Sc2PdCuAl4 intermetallic (Amm2, No. 38), (110) surface, 8.8 Å film; PBEsol; γ_surf: 2.01 J/m^2